Relaxed structures from a DFT study of Nb at the coincidence interface of Cu(111) with Si-terminated 3C-SiC(111)

They can include metastable forms and reference structures, such as a clean host or a free molecule. Learned potentials proposed many of the starting structures, and made any amorphous part.

A periodic cell (C36Cu90NbSi36), relaxed in r2SCAN with the first 31 atoms held:
163
Lattice="8.8487 2.1895 0 -6.3205 6.5684 0 0 0 24.6907" pbc="T T T"
Si -6.311 6.565 21.035
Si -2.102 2.193 21.056
Si 0.854 2.906 21.062
Si 3.801 3.646 21.059
Si -4.214 4.379 21.062
Si -1.255 5.106 21.078
Si 1.691 5.828 21.056
Si -3.354 7.295 21.056
Si -0.404 8.031 21.062
C 4.23 1.941 21.624
C 2.111 4.128 21.624
C 5.064 4.869 21.624
C 1.278 1.195 21.674
C 7.186 2.686 21.674
C -0.829 3.401 21.689
C -2.945 5.589 21.689
C 0.008 6.327 21.689
C 2.941 7.057 21.674
Cu 1.317 2.078 23.549
Cu -1.25 2.238 23.498
Cu 6.401 2.279 23.549
Cu -0.014 4.308 23.487
Cu -2.566 4.429 23.487
Cu -3.741 6.535 23.498
Cu 1.226 6.544 23.498
Cu -6.311 6.565 23.499
Cu -1.185 6.579 23.487
Cu 3.686 6.581 23.549
Cu 3.895 2.175 23.578
Cu 2.481 4.3 23.578
Cu 5.029 4.463 23.578
Cu 0.029 1.43 0.903
Cu 2.59 1.438 0.907
Cu 5.135 1.437 0.899
Cu -1.242 3.63 0.876
Cu 1.292 3.599 0.901
Cu 3.836 3.627 0.919
Cu 6.357 3.64 0.906
Cu -5.007 5.833 0.898
Cu -2.47 5.834 0.873
Cu 0.053 5.793 0.878
Cu 2.564 5.796 0.908
Cu 5.089 5.844 0.908
Cu 1.323 7.993 0.896
Cu -1.183 5.065 2.946
Cu 1.35 0.687 2.965
Cu -2.449 2.88 2.96
Cu 0.074 2.874 2.957
Cu 2.609 2.873 2.972
Cu 5.144 2.877 2.969
Cu 7.667 2.874 2.966
Cu -3.706 5.078 2.958
Cu 1.345 5.058 2.963
Cu 3.874 5.071 2.976
Cu 0.096 7.249 2.957
Cu -2.432 7.256 2.954
Cu 2.616 7.256 2.961
Cu -1.142 2.129 5.022
Cu 1.382 2.121 5.022
Cu 3.918 2.127 5.017
Cu 6.444 2.125 5.023
Cu -2.409 4.314 5.019
Cu 0.116 4.314 5.022
Cu 2.647 4.309 5.025
Cu 5.174 4.319 5.025
Cu -6.199 6.505 5.022
Cu -3.66 6.512 5.017
Cu -1.133 6.506 5.018
Cu 1.393 6.497 5.022
Cu 3.916 6.512 5.024
Cu 0.16 1.375 7.082
Cu 2.7 1.381 7.083
Cu 5.217 1.382 7.09
Cu -1.11 3.566 7.088
Cu 1.421 3.553 7.086
Cu 3.95 3.558 7.094
Cu 6.474 3.573 7.075
Cu 2.692 5.742 7.081
Cu -4.888 5.766 7.07
Cu -2.357 5.757 7.074
Cu 0.164 5.753 7.091
Cu 5.207 5.755 7.093
Cu 1.42 7.939 7.072
Cu 1.47 0.645 9.133
Cu 0.177 2.808 9.147
Cu 7.773 2.818 9.111
Cu -3.59 5.016 9.124
Cu 1.459 4.984 9.137
Cu 2.734 7.193 9.102
Cu -2.347 2.829 9.153
Cu 2.729 2.814 9.185
Cu 5.263 2.825 9.172
Cu -1.061 4.994 9.153
Cu 3.988 4.989 9.168
Cu -2.317 7.187 9.158
Cu 0.196 7.188 9.151
Cu -6.106 6.463 11.134
Cu 6.619 2.023 11.223
Cu -1.098 2.064 11.218
Cu -3.617 6.438 11.205
Cu 1.534 6.417 11.162
Cu 4.049 6.472 11.174
Cu 1.408 2.104 11.253
Cu 0.24 4.217 11.267
Cu -2.288 4.303 11.256
Cu 2.758 4.307 11.293
Cu 5.34 4.324 11.316
Cu -0.993 6.342 11.264
Nb 4.064 2.033 11.472
Si -1.283 5.118 13.44
Si 8.812 2.201 13.452
Si 0.826 2.943 13.456
Si 3.759 3.736 13.489
Si -4.22 4.406 13.457
Si 6.725 4.392 13.453
Si 1.673 5.853 13.451
Si -3.448 7.274 13.468
Si -0.419 8.025 13.454
C 4.174 1.968 14
C 1.22 1.23 14.125
C 7.136 2.689 14.121
C -0.861 3.42 14.12
C 2.074 4.165 14.144
C 5.049 4.899 14.134
C -2.961 5.605 14.132
C -0.018 6.332 14.113
C 2.935 7.071 14.115
Si 1.24 1.225 16.01
Si 4.193 1.96 15.975
Si 7.15 2.683 16.007
Si -0.856 3.417 16.015
Si 2.09 4.156 16.024
Si 5.047 4.885 16.021
Si -2.963 5.603 16.015
Si -0.01 6.333 16.006
Si 2.939 7.066 16.006
C -0.439 1.712 16.638
C 2.517 2.44 16.616
C 5.459 3.167 16.614
C -2.537 3.906 16.65
C 0.405 4.633 16.648
C 3.361 5.366 16.643
C -4.647 6.093 16.635
C -1.697 6.831 16.616
C 1.253 7.55 16.631
Si -0.427 1.707 18.526
Si 2.529 2.434 18.525
Si 5.47 3.165 18.525
Si -2.533 3.9 18.542
Si 0.416 4.625 18.54
Si 3.366 5.358 18.535
Si -4.638 6.086 18.525
Si -1.687 6.823 18.529
Si 1.261 7.545 18.523
C -0.002 0.003 19.145
C -2.107 2.193 19.15
C 3.789 3.652 19.143
C -3.373 7.297 19.149
C 5.904 1.465 19.151
C 0.84 2.915 19.151
C -4.22 4.389 19.158
C -1.267 5.117 19.168
C 1.679 5.846 19.155

A periodic cell (C36Cu90NbSi36), relaxed in r2SCAN with the first 31 atoms held:
163
Lattice="8.8487 2.1895 0 -6.3205 6.5684 0 0 0 24.6907" pbc="T T T"
Si -6.311 6.565 21.035
Si -2.102 2.193 21.056
Si 0.854 2.906 21.062
Si 3.801 3.646 21.059
Si -4.214 4.379 21.062
Si -1.255 5.106 21.078
Si 1.691 5.828 21.056
Si -3.354 7.295 21.056
Si -0.404 8.031 21.062
C 4.23 1.941 21.624
C 2.111 4.128 21.624
C 5.064 4.869 21.624
C 1.278 1.195 21.674
C 7.186 2.686 21.674
C -0.829 3.401 21.689
C -2.945 5.589 21.689
C 0.008 6.327 21.689
C 2.941 7.057 21.674
Cu 1.317 2.078 23.549
Cu -1.25 2.238 23.498
Cu 6.401 2.279 23.549
Cu -0.014 4.308 23.487
Cu -2.566 4.429 23.487
Cu -3.741 6.535 23.498
Cu 1.226 6.544 23.498
Cu -6.311 6.565 23.499
Cu -1.185 6.579 23.487
Cu 3.686 6.581 23.549
Cu 3.895 2.175 23.578
Cu 2.481 4.3 23.578
Cu 5.029 4.463 23.578
Cu -0.003 1.375 0.9
Cu 2.562 1.381 0.907
Cu 5.102 1.385 0.899
Cu 1.262 3.542 0.899
Cu -1.272 3.577 0.878
Cu 3.807 3.57 0.915
Cu 6.323 3.587 0.915
Cu 0.024 5.739 0.87
Cu 2.538 5.744 0.912
Cu -5.038 5.777 0.903
Cu -2.499 5.779 0.881
Cu 5.058 5.791 0.909
Cu 1.292 7.939 0.896
Cu 1.291 0.582 2.965
Cu -2.508 2.779 2.967
Cu 0.013 2.763 2.958
Cu 2.551 2.766 2.971
Cu 5.082 2.77 2.976
Cu 7.607 2.765 2.966
Cu -3.768 4.973 2.966
Cu -1.239 4.96 2.95
Cu 1.283 4.95 2.957
Cu 3.817 4.96 2.97
Cu -2.492 7.15 2.962
Cu 0.032 7.142 2.95
Cu 2.554 7.149 2.966
Cu -1.236 1.966 5.028
Cu 1.296 1.965 5.021
Cu 3.826 1.967 5.029
Cu 6.35 1.966 5.023
Cu 0.028 4.147 5.019
Cu -2.496 4.167 5.03
Cu 2.556 4.154 5.018
Cu 5.089 4.162 5.029
Cu -1.221 6.344 5.026
Cu 1.296 6.341 5.015
Cu 3.824 6.343 5.017
Cu -3.748 6.354 5.029
Cu 2.565 8.539 5.02
Cu 0.044 1.167 7.084
Cu 2.573 1.172 7.104
Cu 1.303 3.338 7.088
Cu -1.228 3.352 7.096
Cu 3.826 3.358 7.089
Cu 6.355 3.36 7.088
Cu -5.006 5.544 7.057
Cu 0.046 5.527 7.081
Cu 2.564 5.533 7.074
Cu -2.475 5.558 7.11
Cu 5.092 5.553 7.088
Cu -1.224 7.737 7.095
Cu 1.308 7.736 7.06
Cu 1.32 0.34 9.131
Cu 5.096 2.574 9.147
Cu 7.622 2.562 9.121
Cu 1.32 4.706 9.145
Cu -3.726 4.754 9.142
Cu 3.832 4.753 9.149
Cu 0.064 6.917 9.113
Cu 2.582 6.924 9.09
Cu 0.045 2.539 9.18
Cu 2.577 2.545 9.207
Cu -1.205 4.735 9.165
Cu 6.344 4.758 9.154
Cu -2.47 6.954 9.199
Cu 1.362 6.099 11.148
Cu 2.493 8.27 11.139
Cu 6.343 1.732 11.153
Cu -1.322 1.77 11.216
Cu -1.153 6.11 11.226
Cu 3.891 6.195 11.197
Cu -2.435 3.929 11.293
Cu 0.068 3.949 11.273
Cu 2.633 3.983 11.315
Cu 5.071 3.97 11.27
Cu -3.657 6.046 11.278
Cu 3.915 1.758 11.354
Nb 1.29 1.618 11.464
Si -0.021 0.074 13.434
Si -2.101 2.266 13.445
Si -4.197 4.443 13.438
Si -1.264 5.181 13.448
Si 2.982 0.795 13.472
Si 5.9 1.517 13.451
Si 0.815 3.111 13.508
Si 3.795 3.707 13.471
Si 1.709 5.931 13.455
C 1.262 1.334 13.999
C 4.229 2.01 14.136
C 7.16 2.745 14.107
C 5.062 4.929 14.118
C -2.947 5.664 14.12
C 0.011 6.389 14.117
C 2.971 7.144 14.106
C -0.871 3.497 14.155
C 2.127 4.243 14.152
Si 1.268 1.288 15.97
Si 4.227 1.994 16.022
Si 7.165 2.725 15.998
Si -0.849 3.472 16.029
Si 2.12 4.205 16.031
Si 5.062 4.916 16.016
Si -2.943 5.65 16.012
Si 0.009 6.374 16.01
Si 2.959 7.114 15.998
C -0.413 1.754 16.61
C 2.532 2.483 16.619
C 5.488 3.211 16.641
C 3.383 5.415 16.645
C -4.632 6.152 16.607
C -1.675 6.857 16.645
C 1.273 7.592 16.628
C -2.531 3.948 16.651
C 0.427 4.673 16.651
Si -0.411 1.731 18.516
Si 2.534 2.457 18.527
Si 5.487 3.192 18.534
Si -2.526 3.925 18.543
Si 0.428 4.649 18.543
Si 3.378 5.385 18.536
Si -4.629 6.118 18.515
Si -1.673 6.838 18.54
Si 1.271 7.569 18.521
C 0.008 0.026 19.139
C 2.957 0.749 19.149
C -2.091 2.216 19.149
C 3.798 3.674 19.142
C 5.915 1.485 19.155
C 0.848 2.936 19.152
C -4.213 4.417 19.155
C -1.256 5.133 19.174
C 1.689 5.868 19.155

A periodic cell (C36Cu90NbSi36), relaxed in r2SCAN with the first 31 atoms held:
163
Lattice="8.8487 2.1895 0 -6.3205 6.5684 0 0 0 24.6907" pbc="T T T"
Si -6.311 6.565 21.035
Si -2.102 2.193 21.056
Si 0.854 2.906 21.062
Si 3.801 3.646 21.059
Si -4.214 4.379 21.062
Si -1.255 5.106 21.078
Si 1.691 5.828 21.056
Si -3.354 7.295 21.056
Si -0.404 8.031 21.062
C 4.23 1.941 21.624
C 2.111 4.128 21.624
C 5.064 4.869 21.624
C 1.278 1.195 21.674
C 7.186 2.686 21.674
C -0.829 3.401 21.689
C -2.945 5.589 21.689
C 0.008 6.327 21.689
C 2.941 7.057 21.674
Cu 1.317 2.078 23.549
Cu -1.25 2.238 23.498
Cu 6.401 2.279 23.549
Cu -0.014 4.308 23.487
Cu -2.566 4.429 23.487
Cu -3.741 6.535 23.498
Cu 1.226 6.544 23.498
Cu -6.311 6.565 23.499
Cu -1.185 6.579 23.487
Cu 3.686 6.581 23.549
Cu 3.895 2.175 23.578
Cu 2.481 4.3 23.578
Cu 5.029 4.463 23.578
Cu -0.085 1.379 0.893
Cu 2.482 1.382 0.913
Cu 5.022 1.382 0.902
Cu 1.187 3.547 0.896
Cu -1.352 3.578 0.876
Cu 3.727 3.579 0.919
Cu 6.242 3.591 0.912
Cu -0.053 5.742 0.87
Cu 2.458 5.749 0.903
Cu -5.117 5.782 0.907
Cu -2.577 5.782 0.881
Cu 4.975 5.795 0.91
Cu 1.209 7.942 0.902
Cu -1.393 4.964 2.947
Cu 1.129 0.593 2.967
Cu -2.665 2.785 2.967
Cu -0.138 2.771 2.953
Cu 2.398 2.774 2.976
Cu 4.928 2.777 2.969
Cu 7.453 2.775 2.963
Cu -3.92 4.983 2.97
Cu 1.132 4.957 2.955
Cu 3.659 4.974 2.976
Cu -0.124 7.145 2.952
Cu -2.65 7.158 2.967
Cu 2.4 7.154 2.96
Cu -1.463 1.981 5.019
Cu 1.07 1.981 5.031
Cu 3.605 1.982 5.033
Cu 6.125 1.974 5.013
Cu -2.723 4.172 5.03
Cu -0.195 4.158 5.015
Cu 2.33 4.169 5.026
Cu 4.851 4.174 5.025
Cu -1.455 6.349 5.02
Cu 1.067 6.349 5.013
Cu -3.987 6.372 5.031
Cu 3.596 6.367 5.027
Cu 2.332 8.542 5.018
Cu -0.26 1.177 7.063
Cu 2.278 1.198 7.11
Cu -1.523 3.367 7.091
Cu 1.006 3.367 7.105
Cu 3.524 3.379 7.101
Cu 6.054 3.374 7.06
Cu -0.259 5.535 7.08
Cu -5.317 5.573 7.083
Cu -2.79 5.565 7.093
Cu 2.259 5.559 7.086
Cu 4.787 5.57 7.091
Cu -1.516 7.739 7.08
Cu 1 7.735 7.062
Cu 0.962 0.404 9.134
Cu 4.737 2.565 9.122
Cu 7.253 2.555 9.085
Cu 5.975 4.768 9.132
Cu -0.311 6.907 9.123
Cu 2.205 6.963 9.13
Cu -0.328 2.54 9.152
Cu 2.207 2.595 9.211
Cu -1.607 4.747 9.168
Cu 0.93 4.731 9.202
Cu -4.133 4.791 9.15
Cu 3.455 4.789 9.158
Cu -2.832 6.962 9.165
Cu 5.948 1.712 11.132
Cu 2.181 8.42 11.15
Cu 4.618 3.929 11.188
Cu 7.09 3.891 11.152
Cu -3.058 3.969 11.232
Cu -1.646 6.163 11.238
Cu 0.937 6.18 11.234
Cu 0.936 1.719 11.304
Cu 3.434 1.763 11.272
Cu -4.138 6.167 11.274
Cu 3.378 6.21 11.268
Cu 2.189 3.98 11.395
Nb -0.488 3.858 11.465
Si 0.063 0.05 13.441
Si -2.04 2.266 13.428
Si -4.152 4.437 13.433
Si 3 0.778 13.454
Si 5.969 1.534 13.454
Si 0.97 2.963 13.504
Si 3.866 3.696 13.456
Si -1.229 5.28 13.502
Si 1.733 5.877 13.469
C -0.758 3.512 14.01
C 1.323 1.258 14.13
C 4.274 1.994 14.119
C 7.234 2.756 14.102
C 5.13 4.926 14.101
C -2.917 5.661 14.145
C 3.006 7.101 14.106
C 2.197 4.192 14.151
C 0.071 6.419 14.16
Si 1.313 1.257 16.018
Si 4.261 1.985 16.013
Si 7.213 2.728 15.996
Si -0.783 3.471 15.979
Si 2.171 4.176 16.032
Si 5.109 4.907 16
Si -2.91 5.647 16.024
Si 0.055 6.387 16.031
Si 2.998 7.095 16.006
C -0.377 1.763 16.61
C 2.575 2.467 16.645
C 5.526 3.204 16.63
C -2.472 3.935 16.617
C 0.473 4.668 16.63
C 3.427 5.396 16.641
C -4.597 6.122 16.641
C 1.318 7.597 16.64
C -1.64 6.852 16.651
Si -0.392 1.735 18.517
Si 2.562 2.451 18.537
Si 5.51 3.187 18.529
Si -2.493 3.916 18.53
Si 0.451 4.642 18.536
Si 3.405 5.375 18.534
Si -4.606 6.104 18.529
Si -1.652 6.836 18.542
Si 1.297 7.57 18.527
C 0.028 0.028 19.143
C -2.073 2.212 19.148
C 3.822 3.668 19.146
C 1.711 5.864 19.149
C 2.977 0.742 19.156
C 5.935 1.482 19.156
C 0.87 2.934 19.153
C -4.185 4.404 19.152
C -1.234 5.128 19.168

A periodic cell (C36Cu90NbSi36), relaxed in r2SCAN with the first 31 atoms held:
163
Lattice="8.8487 2.1895 0 -6.3205 6.5684 0 0 0 24.6907" pbc="T T T"
Si -6.311 6.565 21.035
Si -2.102 2.193 21.056
Si 0.854 2.906 21.062
Si 3.801 3.646 21.059
Si -4.214 4.379 21.062
Si -1.255 5.106 21.078
Si 1.691 5.828 21.056
Si -3.354 7.295 21.056
Si -0.404 8.031 21.062
C 4.23 1.941 21.624
C 2.111 4.128 21.624
C 5.064 4.869 21.624
C 1.278 1.195 21.674
C 7.186 2.686 21.674
C -0.829 3.401 21.689
C -2.945 5.589 21.689
C 0.008 6.327 21.689
C 2.941 7.057 21.674
Cu 1.317 2.078 23.549
Cu -1.25 2.238 23.498
Cu 6.401 2.279 23.549
Cu -0.014 4.308 23.487
Cu -2.566 4.429 23.487
Cu -3.741 6.535 23.498
Cu 1.226 6.544 23.498
Cu -6.311 6.565 23.499
Cu -1.185 6.579 23.487
Cu 3.686 6.581 23.549
Cu 3.895 2.175 23.578
Cu 2.481 4.3 23.578
Cu 5.029 4.463 23.578
Cu -0.125 1.426 0.897
Cu 2.445 1.431 0.912
Cu 4.985 1.428 0.91
Cu -1.389 3.624 0.873
Cu 1.146 3.596 0.891
Cu 3.689 3.62 0.923
Cu 6.202 3.634 0.912
Cu -5.157 5.828 0.903
Cu -2.617 5.827 0.882
Cu -0.093 5.789 0.875
Cu 2.417 5.801 0.905
Cu 4.936 5.843 0.904
Cu 1.171 7.989 0.903
Cu 1.054 0.682 2.963
Cu -2.742 2.878 2.959
Cu -0.216 2.866 2.955
Cu 2.315 2.868 2.968
Cu 4.852 2.868 2.98
Cu 7.373 2.865 2.965
Cu 1.053 5.049 2.956
Cu -4.001 5.071 2.965
Cu -1.473 5.054 2.95
Cu 3.582 5.065 2.975
Cu -2.727 7.248 2.969
Cu -0.2 7.234 2.962
Cu 2.321 7.249 2.969
Cu -1.58 2.118 5.016
Cu 0.951 2.113 5.024
Cu 3.478 2.124 5.02
Cu 6.013 2.104 5.022
Cu 8.535 2.116 5.028
Cu -2.849 4.309 5.027
Cu -0.316 4.301 5.023
Cu 2.216 4.306 5.023
Cu 4.746 4.311 5.025
Cu -4.101 6.501 5.031
Cu -1.572 6.485 5.028
Cu 0.955 6.482 5.023
Cu 3.477 6.504 5.029
Cu -0.418 1.36 7.076
Cu 2.119 1.373 7.09
Cu 4.639 1.36 7.066
Cu 5.908 3.543 7.065
Cu -1.688 3.553 7.08
Cu 0.851 3.551 7.087
Cu 3.376 3.565 7.09
Cu -5.476 5.749 7.097
Cu -2.943 5.741 7.105
Cu -0.409 5.727 7.101
Cu 2.11 5.74 7.101
Cu 4.626 5.75 7.092
Cu 0.853 7.911 7.081
Cu 0.759 0.632 9.139
Cu -0.519 2.792 9.119
Cu 4.543 2.804 9.117
Cu 7.078 2.775 9.116
Cu 5.787 4.979 9.113
Cu -0.54 7.169 9.132
Cu 2.03 2.818 9.159
Cu -4.319 5.005 9.161
Cu -1.783 4.975 9.176
Cu 0.749 4.97 9.203
Cu 3.26 5.004 9.183
Cu -3.048 7.189 9.152
Cu 2.002 7.16 9.193
Cu -1.886 2.029 11.135
Cu 0.674 2.111 11.201
Cu 5.694 2.106 11.164
Cu 8.295 2.1 11.197
Cu -3.2 4.183 11.205
Cu 4.418 4.203 11.214
Cu 3.196 2.015 11.263
Cu -0.678 4.166 11.266
Cu -4.447 6.448 11.265
Cu -2.029 6.404 11.258
Cu 3.199 6.424 11.334
Cu 1.944 4.188 11.392
Nb 0.507 6.448 11.465
Si -4.09 4.373 13.448
Si -1.152 5.125 13.441
Si -3.278 7.297 13.428
Si 6.009 1.525 13.46
Si -2.004 2.21 13.453
Si 0.937 2.926 13.461
Si 3.896 3.623 13.463
Si 1.905 5.809 13.529
Si -6.223 6.555 13.459
C 0.155 6.345 14.009
C 1.358 1.216 14.11
C 4.313 1.931 14.122
C 7.273 2.704 14.133
C -0.742 3.427 14.119
C 5.154 4.859 14.12
C -2.833 5.604 14.104
C 2.224 4.104 14.153
C 3.099 7.066 14.158
Si 1.342 1.219 16.008
Si 4.293 1.945 16.012
Si 7.246 2.692 16.012
Si -0.767 3.415 16.009
Si 2.194 4.125 16.035
Si 5.133 4.863 16.014
Si -2.863 5.597 16.002
Si 0.101 6.335 15.978
Si 3.052 7.057 16.031
C -0.343 1.714 16.637
C 2.606 2.423 16.646
C 5.553 3.162 16.64
C -2.455 3.896 16.638
C 0.498 4.633 16.623
C 3.448 5.35 16.65
C -4.546 6.09 16.639
C -1.59 6.807 16.615
C 1.348 7.547 16.617
Si -0.372 1.707 18.526
Si 2.579 2.427 18.537
Si 5.526 3.163 18.533
Si -2.483 3.894 18.536
Si 0.468 4.625 18.533
Si 3.42 5.35 18.54
Si -4.58 6.083 18.528
Si -1.625 6.809 18.529
Si 1.312 7.541 18.52
C -6.275 6.569 19.14
C -2.058 2.192 19.153
C 0.886 2.916 19.153
C 3.837 3.647 19.15
C -4.174 4.384 19.157
C -1.22 5.107 19.166
C 1.725 5.843 19.151
C -3.32 7.29 19.151
C -0.368 8.028 19.152

A periodic cell (C36Cu90NbSi36), relaxed in r2SCAN with the first 31 atoms held:
163
Lattice="8.8487 2.1895 0 -6.3205 6.5684 0 0 0 24.6907" pbc="T T T"
Si -6.311 6.565 21.035
Si -2.102 2.193 21.056
Si 0.854 2.906 21.062
Si 3.801 3.646 21.059
Si -4.214 4.379 21.062
Si -1.255 5.106 21.078
Si 1.691 5.828 21.056
Si -3.354 7.295 21.056
Si -0.404 8.031 21.062
C 4.23 1.941 21.624
C 2.111 4.128 21.624
C 5.064 4.869 21.624
C 1.278 1.195 21.674
C 7.186 2.686 21.674
C -0.829 3.401 21.689
C -2.945 5.589 21.689
C 0.008 6.327 21.689
C 2.941 7.057 21.674
Cu 1.317 2.078 23.549
Cu -1.25 2.238 23.498
Cu 6.401 2.279 23.549
Cu -0.014 4.308 23.487
Cu -2.566 4.429 23.487
Cu -3.741 6.535 23.498
Cu 1.226 6.544 23.498
Cu -6.311 6.565 23.499
Cu -1.185 6.579 23.487
Cu 3.686 6.581 23.549
Cu 3.895 2.175 23.578
Cu 2.481 4.3 23.578
Cu 5.029 4.463 23.578
Cu -0.006 1.431 0.896
Cu 2.558 1.438 0.904
Cu 5.1 1.437 0.899
Cu -1.273 3.631 0.87
Cu 1.257 3.598 0.897
Cu 3.805 3.629 0.915
Cu 6.32 3.643 0.907
Cu -5.042 5.835 0.898
Cu -2.503 5.836 0.87
Cu 0.021 5.793 0.872
Cu 2.531 5.799 0.904
Cu 5.051 5.843 0.897
Cu 1.288 7.993 0.895
Cu -2.511 2.888 2.948
Cu -3.773 5.075 2.945
Cu -1.25 5.072 2.935
Cu 1.283 0.691 2.959
Cu 0.008 2.874 2.951
Cu 2.545 2.875 2.963
Cu 5.078 2.878 2.966
Cu 7.6 2.876 2.957
Cu 1.277 5.059 2.952
Cu 3.808 5.073 2.966
Cu 0.028 7.25 2.951
Cu -2.501 7.259 2.953
Cu 2.547 7.258 2.957
Cu -1.242 2.133 5.013
Cu 1.286 2.128 5.011
Cu 3.819 2.129 5.013
Cu 6.344 2.129 5.015
Cu -2.506 4.323 5.01
Cu 0.012 4.318 5.005
Cu 2.549 4.312 5.011
Cu 5.084 4.327 5.003
Cu -3.763 6.501 5.001
Cu -1.239 6.51 5.016
Cu 1.286 6.497 5.013
Cu 3.811 6.507 5.013
Cu 2.552 8.697 5.009
Cu 0.032 1.377 7.061
Cu 2.562 1.364 7.065
Cu 5.085 1.389 7.084
Cu -1.249 3.572 7.079
Cu 1.28 3.561 7.076
Cu 3.835 3.574 7.072
Cu 6.355 3.581 7.06
Cu -5.032 5.748 7.053
Cu 2.548 5.735 7.072
Cu -2.496 5.755 7.08
Cu 0.017 5.755 7.073
Cu 5.079 5.769 7.072
Cu 1.293 7.939 7.051
Cu 1.277 0.587 9.115
Cu -2.548 2.842 9.141
Cu -0.043 2.779 9.144
Cu 7.612 2.806 9.095
Cu 1.25 5.018 9.148
Cu -3.748 5.051 9.138
Cu 0.049 7.19 9.125
Cu 2.551 7.185 9.102
Cu 5.15 2.84 9.154
Cu -1.23 4.977 9.17
Cu 3.819 5.076 9.157
Cu -2.412 7.168 9.162
Nb 2.578 2.808 9.288
Cu 2.52 8.648 11.126
Cu -1.369 2.038 11.185
Cu 6.324 1.99 11.183
Cu 1.347 6.424 11.176
Cu -3.763 6.545 11.19
Cu 3.868 6.511 11.212
Cu 1.15 2.035 11.334
Cu 0.003 4.218 11.263
Cu 5.024 4.236 11.283
Cu -2.523 4.28 11.281
Cu -1.198 6.394 11.265
Cu 3.865 2.036 11.509
Cu 2.527 4.311 11.454
Si 0.004 0.028 13.442
Si -2.102 2.198 13.443
Si -4.189 4.399 13.449
Si -1.252 5.123 13.431
Si 1.713 5.877 13.449
Si -0.415 8.019 13.442
Si 2.935 0.729 13.476
Si 0.828 2.968 13.496
Si 3.813 3.676 13.509
C 1.264 1.249 14.115
C 4.214 1.954 14.102
C 7.162 2.683 14.105
C -0.854 3.425 14.129
C 2.118 4.162 14.118
C 5.073 4.887 14.128
C -2.933 5.609 14.123
C 0.014 6.33 14.115
C 2.974 7.087 14.114
Si 1.269 1.235 16.012
Si 4.218 1.956 16.017
Si 7.169 2.682 15.997
Si -0.842 3.418 16.018
Si 2.117 4.153 16.023
Si 5.067 4.878 16.022
Si -2.939 5.608 16.015
Si 0.011 6.334 16.005
Si 2.963 7.073 16.002
C -0.418 1.712 16.631
C 2.535 2.446 16.636
C 5.486 3.17 16.633
C -2.522 3.906 16.649
C 0.427 4.631 16.641
C 3.38 5.369 16.637
C -4.625 6.099 16.633
C -1.673 6.823 16.638
C 1.275 7.551 16.628
Si -0.415 1.707 18.523
Si 2.538 2.437 18.535
Si 5.487 3.167 18.532
Si -2.523 3.9 18.542
Si 0.429 4.624 18.538
Si 3.378 5.359 18.534
Si -4.626 6.089 18.524
Si -1.673 6.818 18.538
Si 1.273 7.546 18.521
C 0.008 0.004 19.143
C 3.801 3.654 19.145
C 5.916 1.465 19.154
C -2.094 2.195 19.152
C 0.848 2.916 19.154
C -4.21 4.39 19.157
C -1.255 5.113 19.17
C 1.689 5.846 19.153
C -3.362 7.297 19.152
